Crystal & Space group & Functional & Calculated band gap [eV] \\
\hline
TlPF4 & C2 & r²SCAN & 4.35 \\